{"compound": "Zn3Al2O6", "space_group": "R3m, No. 160", "method": "PBEsol", "calculated smallest direct gap [eV]": 1.647}